Simulation summary

With r2SCAN meta-GGA, we obtain for Th3Rh3AlGa2 in No. 38 a volume of 20.4 Å³ per atom.